Calculated properties

Formula & Symmetry & Case & Theory & Result & measured \\
\hline
monoclinic MgZn2C3O9 & C2/c, monoclinic & - & r2SCAN+rVV10 & density ρ 4.03 g/cc; ΔE vs. competing phases 0 meV/atom; cohesive energy (E_coh) 5.43 eV per atom & - \\
CsCl-type TlI & - & - & r2SCAN+rVV10 & density ρ 7.50 g/cc; ΔE vs. competing phases 9 meV/atom; cohesive energy (E_coh) 2.62 eV per atom & density 7.45 g/cm³ (cubic, calculated from unit cell), cohesive energy 98.9 kcal/mol (CsCl type) \\
orthorhombic Re4Li4O7SeF14 & Pma2, orthorhombic & spin-unpolarized & r2SCAN+rVV10 & density ρ 4.97 g/cc; cohesive energy (E_coh) 4.65 eV per atom & - \\
rhombohedral CuSbF6 & R-3, rhombohedral & - & DFT-r2SCAN & density ρ 4.17 g/cc; ΔE vs. competing phases 58 meV/atom; cohesive energy (E_coh) 3.64 eV per atom; total DOS at the Fermi energy 0.17 per eV per atom & - \\
orthorhombic Hf2N2Te & Immm, orthorhombic & - & r2SCAN+rVV10 & density ρ 8.98 g/cc; ΔE vs. competing phases 13 meV/atom; cohesive energy (E_coh) 6.77 eV per atom & - \\
BaAuSi & P213 & - & DFT-PBEsol & density ρ 7.82 g/cc; total DOS at the Fermi energy 0.38 per eV per atom & - \\
trigonal calcium tin fluoride (CaSn2F6) & P3, trigonal & - & r2SCAN+rVV10 & density ρ 4.26 g/cc; ΔE vs. competing phases 66 meV/atom; cohesive energy (E_coh) 4.61 eV per atom & - \\
monoclinic vanadium molybdenum oxide (V2MoO8) & Cm, monoclinic & - & DFT-r2SCAN & density ρ 3.71 g/cc; ΔE vs. competing phases 18 meV/atom; cohesive energy (E_coh) 5.73 eV per atom & - \\
monoclinic AcB3O6 & C2/c, monoclinic & - & DFT-r2SCAN & density ρ 5.28 g/cc; ΔE vs. competing phases 12 meV/atom; cohesive energy (E_coh) 6.90 eV per atom & - \\
Th2N2ICl & P4mm & - & r2SCAN+rVV10 & density ρ 8.08 g/cc; ΔE vs. competing phases 25 meV/atom; cohesive energy (E_coh) 6.44 eV per atom & - \\
orthorhombic scandium tungsten boride (ScWB4) & Immm, orthorhombic & - & DFT-r2SCAN & density ρ 8.32 g/cc; ΔE vs. competing phases 60 meV/atom; cohesive energy (E_coh) 6.78 eV per atom; total DOS at the Fermi energy 0.27 per eV per atom & - \\
rhombohedral magnesium tin chloride (MgSnCl6) & R-3, rhombohedral & - & r2SCAN+rVV10 & density ρ 3.19 g/cc; cohesive energy (E_coh) 3.19 eV per atom & - \\
monoclinic lithium rhodium fluoride (LiRhF4) & P2_1/c, monoclinic & - & DFT-r2SCAN & density ρ 4.70 g/cc; ΔE vs. competing phases 13 meV/atom; cohesive energy (E_coh) 4.02 eV per atom & - \\
tetragonal Ru2ThSiP & I4mm, tetragonal & - & DFT-PBEsol & density ρ 9.96 g/cc; total DOS at the Fermi energy 0.51 per eV per atom & - \\
trigonal yttrium iodide (Y5I) & P-3m1, trigonal & - & DFT-r2SCAN & density ρ 4.78 g/cc; ΔE vs. competing phases 100 meV/atom; cohesive energy (E_coh) 3.91 eV per atom; total DOS at the Fermi energy 0.81 per eV per atom & - \\
triclinic uranium molybdenum oxide (UMoO6) & P-1, triclinic & - & r2SCAN+rVV10 & density ρ 6.20 g/cc & - \\
tetragonal CuLuOSe & P4/nmm, tetragonal & - & r2SCAN+rVV10 & density ρ 8.87 g/cc; ΔE vs. competing phases 33 meV/atom; cohesive energy (E_coh) 5.69 eV per atom & - \\
Nb5Ge2B & I4/mcm & - & DFT-r2SCAN & density ρ 8.29 g/cc; ΔE vs. competing phases 71 meV/atom; cohesive energy (E_coh) 6.31 eV per atom; total DOS at the Fermi energy 0.46 per eV per atom & - \\
orthorhombic LiSi2N3 & Cmc2_1, orthorhombic & - & DFT-r2SCAN & density ρ 3.00 g/cc; ΔE vs. competing phases -108 meV/atom; cohesive energy (E_coh) 5.54 eV per atom & - \\
trigonal sodium holmium aluminum carbide (NaHoAl4C4) & P-3m1, trigonal & - & DFT-r2SCAN & density ρ 4.42 g/cc; ΔE vs. competing phases 54 meV/atom & - \\
ThAg2 & P6/mmm & - & DFT-PBE & density ρ 10.67 g/cc; cohesive energy (E_coh) 3.96 eV per atom; total DOS at the Fermi energy 0.53 per eV per atom & - \\
rhombohedral palladium boride (Pd9B) & R-3, rhombohedral & - & DFT-r2SCAN & density ρ 11.24 g/cc; ΔE vs. competing phases 12 meV/atom; cohesive energy (E_coh) 4.44 eV per atom; total DOS at the Fermi energy 1.16 per eV per atom & - \\
cubic magnesium nickel antimonide (MgNi2Sb) & Fm-3m, cubic & - & DFT-r2SCAN & density ρ 7.67 g/cc; ΔE vs. competing phases 127 meV/atom; cohesive energy (E_coh) 3.59 eV per atom; total DOS at the Fermi energy 0.39 per eV per atom & - \\
tetragonal thorium manganese germanide (ThMnGe) & P4/nmm, tetragonal & - & DFT-r2SCAN & density ρ 9.21 g/cc; ΔE vs. competing phases 33 meV/atom; cohesive energy (E_coh) 4.92 eV per atom; total DOS at the Fermi energy 0.32 per eV per atom & - \\